Calculated properties

CsSrCO3F [P-6m2], -0.75% biaxial strain in the (11-20) plane
functional: HSE06+BSE
binding energy of the lowest direct exciton: 1.920 eV
refractive index at 589 nm with excitons: 1.665

Zn$_{2}$BeSe$_{3}$ [P3m1], on the lattice of BeZn2S3
functional: r2SCAN
mean distance to the nearest neighbour: 2.226 Å
mean distance from the Se site to its 4 nearest neighbours: 2.267 Å